Calculated properties

formula & case & method & remark & result \\
\hline
a 4-atom Mn cluster on bare wurtzite ZnO(10-10) & lowest form found, unreacted with the surface & r2SCAN+rVV10 & this method missed its lab check; rests on an intact structure that is metastable against reacting with the surface & binding energy per atom against free atoms (positive if bound) 2.58 eV; energy to split into adsorbed clusters of 2 and 2 atoms -0.25 eV \\
Fe_2 adsorbed on pristine rutile TiO$_{2}$(110) & most stable configuration found, no reaction with the surface & HSE06+D3(BJ)//r2SCAN+rVV10 & the same calculation in r2SCAN+rVV10 missed its lab check; depends on the slab's thickness & binding energy per atom against free atoms (positive if bound) 2.50 eV \\
a 2-atom Nb cluster on bare RuO2(110) & lowest form found, including any reaction with the surface & DFT (PBEsol) & the same calculation in r2SCAN+rVV10 missed its lab check; it reacts with the surface, and a lower structure may well be missing; the program warned about an electronic state; the slab's magnetism may be an artefact & binding energy per atom against free atoms (positive if bound) 10.35 eV \\
cluster of 6 Pd atoms on α-cristobalite SiO$_{2}$(101) with 4.9 surface F per nm² & most stable configuration found, no reaction with the surface & HSE06+D3(BJ)//r2SCAN+rVV10 & the same calculation in r2SCAN+rVV10 missed its lab check & binding energy per atom against free atoms (positive if bound) 1.72 eV \\
3-atom tin cluster supported on monolayer HfS$_{2}$ in the 1T phase & most stable configuration found, no reaction with the surface & DFT (PBEsol) & the same calculation in r2SCAN+rVV10 missed its lab check; the program warned about an electronic state & binding energy per atom against free atoms (positive if bound) 2.70 eV \\
6-atom antimony cluster supported on monolayer PtSe$_{2}$ in the 1T phase & most stable configuration found, no reaction with the surface & r2SCAN+rVV10 & this method missed its lab check & binding energy per atom against free atoms (positive if bound) 2.39 eV; energy to split into adsorbed clusters of 4 and 2 atoms 1.33 eV; energy to split into adsorbed clusters of 3 and 3 atoms 2.17 eV \\
manganese cluster (n = 3) on a bare InP(110) substrate & most stable configuration found, no reaction with the surface & rev-vdW-DF2 & the same calculation in r2SCAN+rVV10 missed its lab check; an atom lies within the surface; rests on an intact structure that is metastable against reacting with the surface; the flat form isn't level & binding energy per atom against free atoms (positive if bound) 2.93 eV \\
tin cluster (n = 4) on a bare RuAl(110) substrate & most stable configuration found, no reaction with the surface & DFT (PBEsol) & the same calculation in r2SCAN+rVV10 missed its lab check; the program warned about an electronic state & binding energy per atom against free atoms (positive if bound) 4.74 eV \\
a 3-atom Nb cluster on bare Si(100), with buckled dimers (p(2×2)) & lowest form found, unreacted with the surface & rev-vdW-DF2 & the same calculation in r2SCAN+rVV10 missed its lab check; may include a change of the surface itself; an atom lies within the surface; a much lower form may have been missed; rests on an intact structure that is metastable against reacting with the surface; the program warned about an electronic state; the flat form isn't level & binding energy per atom against free atoms (positive if bound) 6.43 eV \\
a 2-atom Sn cluster on W(110), with half a layer of O in threefold hollows (2×1) & lowest form found, unreacted with the surface & DFT (PBEsol) & the same calculation in r2SCAN+rVV10 missed its lab check; the program warned about an electronic state & binding energy per atom against free atoms (positive if bound) 3.75 eV \\
a 5-atom Sn cluster on Ru(0001), with a full layer of H in fcc hollows & lowest form found, unreacted with the surface & RPBE & the same calculation in r2SCAN+rVV10 missed its lab check & binding energy per atom against free atoms (positive if bound) 2.76 eV; energy to split into adsorbed clusters of 3 and 2 atoms -0.20 eV \\
a 3-atom Mn cluster on a free monolayer of MoS2, with one top S in 16 missing & lowest form found, unreacted with the surface & DFT (PBEsol) & the same calculation in r2SCAN+rVV10 missed its lab check; rests on an intact structure that is metastable against reacting with the surface; the flat form isn't level & binding energy per atom against free atoms (positive if bound) 2.99 eV \\